Calculated properties

PBEsol ΔSCF on r2SCAN+rVV10 geometries run on hydroxylated monoclinic HfO2(-111), with 2.3 terminal OH and 2.3 bridging OH per nm², surface O atom (bonded to Hf, and to W of the adsorbate; accepting an H bond from O; level with the adsorbate-free surface's top heavy atom) beside the adsorbed product of the step O-W(NtBu)2(NMe2)* + H2O → O-W(NtBu)2(OH)* + HNMe2 (earlier: W(NtBu)2(NMe2)2 binds at O-H and loses NMe2 as HNMe2), coverage 0.76 per nm² (remark: its lab check passed, but had no case like this; the product may have lower forms) finished: core-level O 1s binding energy (from the vacuum level of the adsorbate-free surface, calibrated to one measured line) = 535.53 eV, core-level O 1s binding-energy shift (relative to the substrate's own line) = 0.18 eV